Ru(0001) fully covered with fcc-site H, surface Ru atom (bonded to 2 H and 9 Ru, and to Si of the adsorbate; level with the adsorbate-free surface's top heavy atom) beside intact adsorbed SiH3, at a coverage of 0.99/nm²
functional: r2SCAN ΔSCF on r2SCAN+rVV10 geometries
remark: its lab check passed, but had no case like this; a bond of the surface opens
E_B(Ru 3d5/2) (E_F = 0, calibrated to one experimental line): 279.69 eV
Ru 3d5/2 core-level shift with respect to the substrate line: -0.31 eV
initial-state contribution to the Ru 3d5/2 core-level shift relative to the substrate peak: -0.22 eV
final-state contribution to the Ru 3d5/2 core-level shift relative to the substrate peak: -0.09 eV